V2S5 in P-3m1 / r2SCAN+rVV10 / bulk modulus: 30 GPa
cubic IrSn2 in Fm-3m / r2SCAN / heat of formation: -0.30 eV atom⁻¹
GdAl23GeSi5O48 in Pm / r2SCAN / elastic modulus (E): 278 GPa
cubic SnGe4Si3 in P-43m / r2SCAN / ρ_calc: 4.46 g/cc / decomposition energy (negative if stable): 59 meV per atom / crystal binding energy relative to isolated atoms: 4.04 eV atom⁻¹
La4V3O12(PO4) in P1, (1-10) surface / r2SCAN / specific surface energy: 0.55 J m⁻²
trigonal Na2Nb4Mo2O17 in P321 / HSE06 / net magnetic moment μ: 0.00 μB per atom
cubic LuIn3 in Pm-3m / r2SCAN / bulk modulus: 62 GPa
hexagonal Os3Ir in P6_3/mmc / r2SCAN / heat of formation: -0.01 eV atom⁻¹